Simulation summary

With vdW-DF3-opt1, we obtain for AuAsTe in C2/m, #12 a density of states within about 0.2 eV of the Fermi level of 0.271 states/eV per atom.
Calculations on Sn substituting for Li in ilmenite-type LiNbO3 in R-3 (1 in 8) with r2SCAN+D3(BJ)-ATM yield a net spin moment of the cell of 1 μB and a largest spin moment on one atom of 0.334 μB.
Calculations on Ag on the Mg site in Y3Mg4Sr in P4/mmm, #123 (1-in-16 replacement) with r²SCAN yield a lattice constant a of 5.505 Å, a lattice constant c of 7.736 Å, a mean distance from the doped site to its 14 nearest neighbours of 3.566 Å and a change in volume per atom of -1.164 %.
With PBEsol, we obtain for HfFe2PbO6 in Pmn2_1, #31 (remark: not the ground state; doubtful; without LO-TO splitting) a highest zone-center phonon of 585 cm-1.
Calculations on Mg on the Mn site in Pd5MnS in P4/mmm, #123 (1-in-4 replacement) with r2SCAN+rVV10 yield a substitution energy of -0.55 eV.
With HSE06+D3, we obtain for a sheet of HfTe5 in Cm (3 layers) a cleavage energy of 0.24 J/m2.
Calculations on Sb substituting for Hg (site 1 of 3) in Hg3S2Se in Cc (1 in 18) with r²SCAN yield a lattice constant a of 7.333 Å, a lattice constant b of 12.83 Å, a lattice constant c of 7.478 Å, a mean distance from the doped site to its 4 nearest neighbours of 2.678 Å and a change in volume per atom of 1.300 %.
With HSE06, we obtain for the (010) facet of SnNaF2Br in P2_1/m, #11 (6.1 Å slab) a calculated smallest direct gap of 4.584 eV.
Calculations on a neutral vacancy on the Zr sublattice (site 4 of 4) in Zr7C2N5 in C2/m, #12 (periodic cell with 42 atoms) with OFR2 yield a density of states within about 0.4 eV of the Fermi level of 0.242 states/eV per atom.
With PBEsol+D3, we obtain for the (100) facet of Zn2MgSe3 in I-4m2, #119 (10.1 Å slab) an ionization potential of 5.92 eV.
With r²SCAN, we obtain for the (010) facet of ordered In0.5Ga0.5As in Amm2, #38 (8.2 Å slab) (remark: doubtful: it includes the strain energy of another functional's geometry) a surface energy of 0.35 J/m2.
Calculations on a neutral Mg vacancy (site 6 of 6) in Mg14Ge5O24 in Pbam (86-atom cell) with r²SCAN yield a mean outward shift of the defect site's first shell of neighbours of 0.141 Å and a largest shift of a host atom of 0.259 Å.
With r²SCAN, we obtain for the (110) surface of RuCoGaGe in F-43m (10.4 Å film) a mean distance to the nearest neighbour of 2.464 Å, a distance between the film's outermost nuclei of 8.825 Å and a shortest distance between two atoms of 2.384 Å.
With r²SCAN, we obtain for the (010) surface of Ga2PSb in Cm (4.1 Å film) a surface energy of 0.50 J/m2.
Calculations on In on the Ga site (site 5 of 7) in Ga7P3As3Sb in R3m, #160 (1-in-21 replacement) with r²SCAN yield a calculated widest gap near the Fermi level of 0.201 eV and a calculated gap between filled and empty levels of 0.201 eV.
With r²SCAN, we obtain for the (001) facet of Cu2NiTi in P4/nmm, #129 (10.4 Å slab) a density of states within about 0.2 eV of the Fermi level of 0.674 states/eV per atom.
With PBEsol, we obtain for Sn2Ni3CuSb in Cm, #8 a formation energy of -0.16 eV/atom.
Calculations on the (11-20) facet of Al4AgCo2Ir in R-3m, #166 (8.4 Å slab) with PBEsol yield a surface energy of 1.65 J/m2.
With r²SCAN, we obtain for the (10-10) surface of WTi2O6 in P-31m (12.9 Å film) a surface energy of 1.49 J/m2.
Calculations on Zn substituting for In in Mg6In2Ga in P-62m (1 in 6) with r²SCAN yield a lattice constant a of 7.970 Å, a lattice constant c of 3.490 Å, a mean distance from the doped site to its 11 nearest neighbours of 3.024 Å and a change in volume per atom of -1.566 %.
With PBEsol, we obtain for Sn substituting for Hf in HfTaN2 in P-3m1 (1 in 9) a density of states within about 0.4 eV of the Fermi level of 0.352 states/eV per atom.
Calculations on Mn on the Ge site in stannite-type ZnCu2GeTe4 (1-in-4 replacement) with r²SCAN (remark: doubtful: the moment doesn't fit the electron count, so bands are partly filled on this k-mesh) yield a net spin moment of the cell of 3.891 μB and a largest spin moment on one atom of 4.272 μB.
Calculations on the (101) facet of Zn5CuAg4 in P4/mmm, #123 (11.5 Å slab) with vdW-DF-C09 yield a work function of 3.92 eV.
Calculations on a neutral Na-on-As antisite (next to 4 Li and 2 Na) in Li3NaCs2As2 in Pm, #6 (32-atom supercell, referenced to the pure elements) with PBEsol (remark: doubtful) yield a formation energy of 3.63 eV.